Calculated properties

* a-InGaZnO4 at a low density of 5.53 g/cm³, O atom (bonded to 1 Ga and 2 Zn; 3.51 Å from the defect) at interstitial H (charge +1; as a hydroxyl; nearest metals Ga at 2.3 Å, Zn at 2.6 Å, Zn at 2.9 Å, Zn at 3.6 Å and Zn at 3.6 Å): DFT-r2SCAN (remark: such values missed their lab check; a learned potential made the glass; includes a lasting rearrangement of the glass) ¹⁷O NMR quadrupolar coupling parameter C_Q 3.87 MHz, electric-field-gradient (EFG) asymmetry η 0.68